| Crystal | Case | Theory | Remark | Ga 1s XPS binding energy shift (initial-state approximation) referenced to the mean of all Ga sites in the defect-free film [eV] | Ga 1s binding energy shift in the initial-state approximation, relative to the same atom without the defect [eV] |
|---|---|---|---|---|---|
| amorphous InGaZnO4 with a low mass density of 5.24 g cm⁻³ | Ga atom (bonded to 4 O; 3.21 Å from the defect) at an O vacancy holding one H (charge -1; as H on metal; the missing O was bonded to 1 Ga and 2 Zn; nearest metals Zn at 1.6 Å, Ga at 1.7 Å, Zn at 2.1 Å, Zn at 2.8 Å and Zn at 3.7 Å) | r2SCAN | not checked against measurements; a learned potential made the glass; it may ionize in a larger cell; metals trap two of the electrons, and in HSE06 such forms are almost never as stable as charge +1; without the cell's charged background, about 0.2 eV higher per unit of positive charge; with the core hole its sign may differ | -0.58 | -0.37 |